Computed values

## Ag7Cu (Cmmm), (100) face, 7.8 Å thick layer
DFT-HSE06 results
work function φ: 4.13 eV

## TbIr2Si2 (P4/nmm), (100) face, 6.1 Å thick layer
optPBE-vdW results
magnetization M: 1.15 Bohr magnetons per atom

## LuSc5IrO12 (P1)
DFT-HSE06 results
G_VRH: 80.65 GPa
VRH Young's modulus: 209.8 GPa
maximum local spin moment: 1.438 μ_B
mixing energy relative to Sc6IrO12 and Lu6IrO12 in the R-3 structure: 3.593 meV/atom
Poisson's ratio (Hill): 0.300
longitudinal sound velocity vl (polycrystalline): 6.900 km s⁻¹

## Mg2LaAg (F-43m), Al_Mg defect (next to 4 Ag and 4 Mg), sublattice concentration 1/16
DFT-PBEsol results
substitution energy E_sub: -0.20 eV

## MgSc2Si2 (P4/mbm), Y substituting for Sc, 1 in 12
DFT-PBEsol results
N(E) within ~0.4 eV of EF: 0.405 states/eV per atom

## La5IrGa2 (Pbam), (100) surface, 11.9 Å film
HSE12s results
work function φ: 2.49 eV

## Ta3Si (I-4), (100) face, 10.2 Å thick layer
DFT-PBEsol results
N(E) within ~0.2 eV of EF: 0.767 states/eV per atom

## MgY2Sc (P4mm), (110) face, 7.4 Å thick layer
DFT-r2SCAN results
average nearest-neighbor distance: 3.127 Å
film thickness t from the outermost nuclear positions: 5.026 Å
minimum nearest-neighbour distance: 2.957 Å

## Ta2Ir5RuSi4 (I4/mmm)
DFT-r2SCAN results
elastic-constant Debye temperature TD: 414.1 K

## Ba4Ge2O (P21/m), Al_Ge defect (site 1 of 2), sublattice concentration 1/8
WC results
N(E) within ~0.4 eV of EF: 0.421 states/eV per atom

## MgLaNi2Si2 (C2/m)
DFT-HSE06 results
N(E) within ~0.4 eV of EF: 0.465 states/eV per atom

## BaSn2Ge2 (I4/mmm), Sr substituting for Ba, 1 in 5
DFT-r2SCAN results
cell parameter a: 5.038 Å
unit-cell edge length c: 11.19 Å
average distance from the dopant site to its 16 nearest neighbors: 3.779 Å
relative change in volume per atom: -0.687 %

## LaPtPdGa2 (Cmme), Fe substituting for Pt, 1 in 6
DFT-PBEsol results
substitution energy E_sub: 2.26 eV

## orthorhombic gersdorffite (nickel sulfarsenide)
r²SCAN+rVV10 results
remark: doubtful: it includes the strain energy of another functional's geometry
E_f: -0.44 eV atom⁻¹

## CaMnF6 (Fm-3m), Sb_Ca defect, sublattice concentration 1/4
DFT-PBEsol results
theoretical largest energy gap near the Fermi level: 1.230 eV
theoretical occupied-unoccupied gap: 1.230 eV

## NbRu2NiAl2 (Amm2), (010) surface, 8.4 Å film
DFT-r2SCAN results
work function φ: 4.67 eV